trigonal Ru-Cu-Ni compound RuCuNi (P3m1) by PET-OMat-S (machine-learned potential) → frequency of the lowest Γ-point optical mode (negative values denote imaginary frequencies) 108.4 1/cm
tetragonal LaYTi2O6 (lanthanum yttrium titanium oxide) (P4/mmm) by SevenNet-0 (machine-learned potential) → frequency of the lowest Γ-point optical mode (negative values denote imaginary frequencies) -237.5 1/cm
TiO2 (anatase), -0.75% uniaxial strain along [001] by PBE → frequency of the lowest Γ-point optical mode (negative values denote imaginary frequencies) 115.1 1/cm, direction-averaged optical dielectric constant 6.722, n_∞ (orientational average) 2.593, Δn (n_e − n_o) -0.105; vs expt.: unstrained TiO2 (anatase, I41/amd): electronic permittivity = 6.25 (single crystal, from square of refractive index), refractive index = 2.5612 (at 589.3 nm), size of the birefringence = 0.073 (at 589 nm)
WS2 (tungsten sulfide), free-standing 2D crystal, +3.2% uniaxial strain in its plane, at right angles to a shortest lattice vector, other dimensions held by PBE → frequency of the lowest Γ-point optical mode (negative values denote imaginary frequencies) 278.2 1/cm
orthorhombic BaCuO2 (barium copper oxide) (Pmma) by MACE-MPA-0 (machine-learned potential) → frequency of the lowest Γ-point optical mode (negative values denote imaginary frequencies) 89.11 1/cm
trigonal PtS2 (platinum sulfide) (P-3m1), +1.6% biaxial strain in the (0001) plane, other dimensions held by PBE+D3(BJ) → frequency of the lowest Γ-point optical mode (negative values denote imaginary frequencies) 285.6 1/cm
orthorhombic PbZrO3 (lead zirconium oxide) (Amm2), at 6 GPa by PBEsol → frequency of the lowest Γ-point optical mode (negative values denote imaginary frequencies) -68.15 1/cm
GaS (gallium sulfide), free-standing 2D crystal by PW91 → frequency of the lowest Γ-point optical mode (negative values denote imaginary frequencies) 68.13 1/cm